compound  symmetry  method  remark  formation energy from the elements [eV per atom]
ZnRb2GeTe4  I-42m, no. 121  rSCAN  -  -0.7
ScCsSe2  C2/c, no. 15  r2SCAN+D3(BJ)-ATM  doubtful: it includes the strain energy of another functional's geometry  -1.7
Tl2GeS  I-42d, no. 122  HSE  -  0.0
HgBaKAs  F-43m, no. 216  GGA-PBEsol  -  -0.6
Sn3In5Ni4  P-43m, no. 215  HSE  -  -0.2
Cu5Y  F-43m, no. 216  optB86b-vdW  -  -0.2
SnSr2  Fm-3m, no. 225  LDA  -  -0.6
W2Ta2O11  R-3m, no. 166  LDA  doubtful: it includes the strain energy of another functional's geometry  -2.8
ZnCdMg2Te4  P3m1, no. 156  r²SCAN  -  -0.8
MoWS3Te  P3m1, no. 156  HSE06+D3(BJ)  -  -0.8
Cd4MgTe5  I-4m2, no. 119  PET-OMAD-S (machine-learned potential)  -  -0.5
BiZn2Sr2SbF2  P4mm, no. 99  BLYP  -  -1.9
Pb2SiGe2  Cm  GGA-PBEsol  -  0.3
Ga2S2Te  Cc, no. 9  r2SCAN+D3(BJ)  -  -0.7
NiMn2Si  P4/mmm, no. 123  RPA@PBEsol  doubtful: it includes the strain energy of another functional's geometry  -0.2
Ta3MoGe2C2  P3m1  r²SCAN  -  -0.4
AlGa3Sb2As2  Fmm2, no. 42  WC  -  -0.2
Hg2Cd2Se3Te  P3m1, no. 156  GGA-PBEsol  -  -0.3
Sc3Sb2Te  P-3m1, no. 164  r2SCAN+SOC  -  -1.2
In3As2Sb  I-4m2, no. 119  LDA  -  -0.1
RhMoTa6  Cmmm, no. 65  SevenNet-l3i5 (machine-learned potential)  -  -0.1
NaH2I  P21/m, no. 11  rVV10  -  -0.8
Ga2InAg3Te6  C2, no. 5  SevenNet-0 (machine-learned potential)  -  -0.3
ZrGe (zirconium monogermanide)  P63/mmc, no. 194  r²SCAN  -  -0.8